DFT results

Task: estimate the transition-state theory on HSE06-D3(BJ)//r2SCAN+rVV10 result for isopropoxodimethylaluminium adsorbed on a full inhibitor layer of acetic acid (bound by AcOH + OH* → C2H3O2* + H2O; 3.4 per nm²), less one molecule per cell, on amorphous SiO2 with 4.1 OH/nm² (1.45 nm² cell) (remark: not checked against measurements; one patch of a glass that a learned potential made; the slab has a lower form; with estimated vibrations).
Answer: k_B T² d ln k_des/dT for molecular desorption at 250 °C 1.34 eV, log10 of the first-order rate constant for molecular desorption in s⁻¹ at 150 °C 4.3, log10 of the first-order rate constant for molecular desorption in s⁻¹ at 250 °C 7.3 and log10 of the first-order rate constant for molecular desorption in s⁻¹ at 350 °C 9.4

Q: What does transition-state theory on optB88-vdW//r2SCAN+rVV10 give for CF3C2H4SH adsorbed on amorphous Si3N4 with 4.3 NH2 and 4.3 NH per nm² (1.16 nm² cell) (remark: not checked against measurements; one patch of a glass that a learned potential made; the slab has a lower form)?
A: The k_B T² d ln k_des/dT for molecular desorption at 250 °C is 0.78 eV, the log10 of the first-order rate constant for molecular desorption in s⁻¹ at 150 °C is 8.3, the log10 of the first-order rate constant for molecular desorption in s⁻¹ at 250 °C is 10.1, the log10 of the first-order rate constant for molecular desorption in s⁻¹ at 350 °C is 11.2 and the log10 of the first-order rate constant for molecular desorption in s⁻¹ at 450 °C is 12.1.

Q: What does transition-state theory on optB88-vdW//r2SCAN+rVV10 give for RuO4 adsorbed on a full inhibitor layer of trimethoxy(propyl)silane (bound by Si(nPr)(OMe)3 → SiC6H15O3* + ½ H2; 1.9 per nm²), less one molecule per cell, on bare Ru(0001) (1.57 nm² cell) (remark: not checked against measurements; its electronic state is in doubt; with estimated vibrations)?
A: The k_B T² d ln k_des/dT for molecular desorption at 250 °C is 4.33 eV, the log10 of the first-order rate constant for molecular desorption in s⁻¹ at 150 °C is -33.9, the log10 of the first-order rate constant for molecular desorption in s⁻¹ at 250 °C is -24.0 and the log10 of the first-order rate constant for molecular desorption in s⁻¹ at 350 °C is -17.3.

Q: What does transition-state theory on rev-vdW-DF2//r2SCAN+rVV10 give for ZrCl4 adsorbed on W (110), bare (1.13 nm² cell) (remark: this method missed its lab check on desorption; the adsorbed molecule has a nearly broken bond)?
A: The k_B T² d ln k_des/dT for molecular desorption at 250 °C is 2.92 eV, the log10 of the first-order rate constant for molecular desorption in s⁻¹ at 150 °C is -17.2, the log10 of the first-order rate constant for molecular desorption in s⁻¹ at 250 °C is -10.5, the log10 of the first-order rate constant for molecular desorption in s⁻¹ at 350 °C is -6.0 and the log10 of the first-order rate constant for molecular desorption in s⁻¹ at 450 °C is -2.8.

Task: estimate the transition-state theory on ωB97M-V//r2SCAN+rVV10 result for bis(cyclopentadienyl)dihydridomolybdenum adsorbed on a full inhibitor layer of bis(dimethylamino)dimethylsilane (bound by SiMe2(NMe2)2 + H* → SiC4H12N* + C2H7N; 1.8 per nm²), less one molecule per cell, on amorphous Al2O3 with 7.2 OH/nm² (1.11 nm² cell) (remark: not checked against measurements; one patch of a glass that a learned potential made; the slab has a lower form; with estimated vibrations).
Answer: k_B T² d ln k_des/dT for molecular desorption at 250 °C 1.12 eV, log10 of the first-order rate constant for molecular desorption in s⁻¹ at 150 °C 3.6, log10 of the first-order rate constant for molecular desorption in s⁻¹ at 250 °C 6.2 and log10 of the first-order rate constant for molecular desorption in s⁻¹ at 350 °C 7.9